Calculated properties

We ran DFT-r2SCAN on Mg6AuIn2 [P-62m] and found that its electronic density of states N(E_F) with SO coupling is 0.35 per eV per atom.